Computed values

[HSE12s] (101) tetragonal SnCu2Sc2 surface in #127, 4.7 Å slab: average DOS within approximately ±0.2 eV of the Fermi level = 0.734 states/eV per atom
[DFT-r2SCAN] (100) tetragonal Zr2Mn2CGe2 surface in #139, 9.5 Å slab: average DOS within approximately ±0.2 eV of the Fermi level = 0.504 states/eV per atom, degree of spin polarisation around EF = -14.08 %, highest spin moment of any atom = 3.733 μ_B
[rMS-RPBEl] BaMnRuP2 in I-4m2, (100) surface, 7.8 Å film: average DOS within approximately ±0.2 eV of the Fermi level = 0.498 states/eV per atom, degree of spin polarisation around EF = -15.36 %, highest spin moment of any atom = 3.329 μ_B
[DFT-r2SCAN] (100) orthorhombic SnPt2Ca2 surface in #71, 4.4 Å slab: average DOS within approximately ±0.2 eV of the Fermi level = 0.749 states/eV per atom
[DFT-PBEsol] (11-20) trigonal Cu2YCaGe2 surface in #164, 8.4 Å slab: average DOS within approximately ±0.2 eV of the Fermi level = 0.483 states/eV per atom
[DFT (LDA)] hexagonal InRuSc in #189: average DOS within approximately ±0.2 eV of the Fermi level = 0.825 states/eV per atom
[DFT-PBEsol] BaCoGe in P4/nmm, (100) surface, 14.0 Å film: average DOS within approximately ±0.2 eV of the Fermi level = 0.861 states/eV per atom, degree of spin polarisation around EF = 0.31 %, highest spin moment of any atom = 0.017 μ_B
[DFT-r2SCAN] (11-20) trigonal Pd3Mg2Sb surface in #164, 4.5 Å slab (remark: doubtful): average DOS within approximately ±0.2 eV of the Fermi level = 0.333 states/eV per atom
[HISS] BaFe2Si2 in I4/mmm, (101) surface, 11.4 Å film: average DOS within approximately ±0.2 eV of the Fermi level = 0.273 states/eV per atom, degree of spin polarisation around EF = 45.88 %, highest spin moment of any atom = 2.950 μ_B
[DFT-r2SCAN] (100) tetragonal InIr2Nb2 surface in #127, 7.7 Å slab: average DOS within approximately ±0.2 eV of the Fermi level = 0.816 states/eV per atom
[DFT-PBEsol] (110) tetragonal Sn4AgSe5 surface in #87, 13.0 Å slab: average DOS within approximately ±0.2 eV of the Fermi level = 0.379 states/eV per atom
[DFT-HSE06] (100) tetragonal Ni6SbTe2 surface in #107, 5.6 Å slab: average DOS within approximately ±0.2 eV of the Fermi level = 0.470 states/eV per atom
[r²SCAN+rVV10+SOC] V3Rh2Pt in P4/mmm: average DOS within approximately ±0.2 eV of the Fermi level = 0.946 states/eV per atom
[DFT-r2SCAN] La2Cu2Ga in P4/mbm: average DOS within approximately ±0.2 eV of the Fermi level = 0.633 states/eV per atom
[HSE06+D3(BJ)] monoclinic SnTaSe4 in #12, ultrathin sheet, layer number N = 1: average DOS within approximately ±0.2 eV of the Fermi level = 0.354 states/eV per atom
[DFT-HSE06] (110) tetragonal MnMoSc2 surface in #99, 6.4 Å slab: average DOS within approximately ±0.2 eV of the Fermi level = 0.614 states/eV per atom